Computed values

| compound | space group | expt. | method | remark | result |
|---|---|---|---|---|---|
| Fe2TiO4 | C2/c | Fe2TiO4 (spinel, Fd-3m): bulk modulus 147 GPa | r2SCAN+U | - | rate of change of the band gap with pressure -8.9 meV/GPa; computed V(dE_g/dV) 1.42 eV; computed slope of the minimum direct gap vs. ln(V/V0) 1.16 eV; normalized volume derivative of the magnetic moment, (V/M)(dM/dV) 0.08; hydrostatic bulk modulus 159 GPa |
| cubic La8GaAl7O24 | No. 221 | - | r²SCAN | - | rate of change of the band gap with pressure 10.2 meV/GPa; computed V(dE_g/dV) -2.14 eV; hydrostatic bulk modulus 211 GPa |
| monoclinic Dy2CuB8O16 | No. 14 | - | r²SCAN | 4f levels left out | rate of change of the band gap with pressure -7.6 meV/GPa; computed V(dE_g/dV) 0.88 eV; computed slope of the minimum direct gap vs. ln(V/V0) 0.84 eV; hydrostatic bulk modulus 115 GPa |
| orthorhombic Ba5SiSb2 | No. 62 | - | r2SCAN+rVV10 | - | rate of change of the band gap with pressure -13.1 meV/GPa; computed V(dE_g/dV) 0.34 eV; computed slope of the minimum direct gap vs. ln(V/V0) 0.06 eV; hydrostatic bulk modulus 25.9 GPa |
| BaNi3(P2O7)2 | P21/c | - | r2SCAN+U | - | rate of change of the band gap with pressure 38.9 meV/GPa; computed V(dE_g/dV) -3.74 eV; computed slope of the minimum direct gap vs. ln(V/V0) -3.74 eV; normalized volume derivative of the magnetic moment, (V/M)(dM/dV) -0.01; hydrostatic bulk modulus 96.3 GPa |
| orthorhombic TaV2O6 | No. 38 | - | r2SCAN+U | - | rate of change of the band gap with pressure -20.9 meV/GPa; computed V(dE_g/dV) 4.43 eV; computed slope of the minimum direct gap vs. ln(V/V0) 4.43 eV; normalized volume derivative of the magnetic moment, (V/M)(dM/dV) 0.23; hydrostatic bulk modulus 212 GPa |
| tetragonal neodymium oxyhydride (NdHO) | No. 129 | - | r²SCAN | 4f levels left out | rate of change of the band gap with pressure -5.8 meV/GPa; computed V(dE_g/dV) 0.66 eV; computed slope of the minimum direct gap vs. ln(V/V0) -0.16 eV; hydrostatic bulk modulus 113 GPa |
| triclinic Cu2C4N2H4SI2 | No. 2 | - | r2SCAN+rVV10 | - | rate of change of the band gap with pressure 29.7 meV/GPa; computed V(dE_g/dV) -0.51 eV; computed slope of the minimum direct gap vs. ln(V/V0) -0.64 eV; hydrostatic bulk modulus 17.3 GPa |
| triclinic FeTe6O13 | No. 2 | - | r2SCAN+U | - | rate of change of the band gap with pressure -5.2 meV/GPa; computed V(dE_g/dV) 0.24 eV; normalized volume derivative of the magnetic moment, (V/M)(dM/dV) 0.01; hydrostatic bulk modulus 46.1 GPa |
| monoclinic KI2 | No. 12 | - | r2SCAN+rVV10 | - | rate of change of the band gap with pressure -138 meV/GPa; computed V(dE_g/dV) 1.45 eV; computed slope of the minimum direct gap vs. ln(V/V0) 1.18 eV; hydrostatic bulk modulus 10.6 GPa |
| AgGaSiO4 | I-4 | - | r²SCAN | - | rate of change of the band gap with pressure -11.7 meV/GPa; computed V(dE_g/dV) 1.02 eV; computed slope of the minimum direct gap vs. ln(V/V0) 0.06 eV; hydrostatic bulk modulus 87.1 GPa |
| monoclinic potassium hexaiodotechnetate(IV) (K2TcI6) | No. 14 | - | r2SCAN+rVV10 | - | rate of change of the band gap with pressure -84.8 meV/GPa; computed V(dE_g/dV) 1.22 eV; computed slope of the minimum direct gap vs. ln(V/V0) 1.01 eV; normalized volume derivative of the magnetic moment, (V/M)(dM/dV) 0.16; hydrostatic bulk modulus 14.4 GPa |
| pyrochlore Lu2Ru2O7 | - | - | r²SCAN | - | rate of change of the band gap with pressure -4.0 meV/GPa; computed V(dE_g/dV) 0.86 eV; computed slope of the minimum direct gap vs. ln(V/V0) 0.86 eV; normalized volume derivative of the magnetic moment, (V/M)(dM/dV) 0.35; hydrostatic bulk modulus 216 GPa |
| monoclinic C12H12Br2CdN2 | No. 15 | - | r2SCAN+rVV10 | - | rate of change of the band gap with pressure -43.2 meV/GPa; computed V(dE_g/dV) 0.69 eV; computed slope of the minimum direct gap vs. ln(V/V0) 0.53 eV; hydrostatic bulk modulus 16.0 GPa |
| monoclinic HAsTeO5 | No. 14 | - | r2SCAN+rVV10 | - | rate of change of the band gap with pressure 3.6 meV/GPa; computed V(dE_g/dV) -0.14 eV; computed slope of the minimum direct gap vs. ln(V/V0) -0.69 eV; hydrostatic bulk modulus 39.6 GPa |
| Cs2NaAu3(CN)6 | P63/mmc | - | r²SCAN | - | rate of change of the band gap with pressure -374 meV/GPa; computed V(dE_g/dV) 5.06 eV; computed slope of the minimum direct gap vs. ln(V/V0) 5.06 eV; hydrostatic bulk modulus 13.5 GPa |